First-principles data

Formula; Case; Method; Remark; Quadrupole coupling C_Q of ¹⁷O [MHz]; Field-gradient asymmetry η
a-InGaZnO4 (cooling rate 270 K/ps); "O atom (bonded to 2 In and 1 Ga; 2.73 Å from the defect) at an O vacancy (charge +2; the missing O was bonded to 1 In and 2 Ga; nearest metals Ga at 1.6 Å, Ga at 2.1 Å, In at 2.3 Å, In at 3.3 Å and Zn at 3.6 Å)"; r2SCAN; "such values missed their lab check; a learned potential made the glass; includes a lasting rearrangement of the glass"; 3.60; 0.40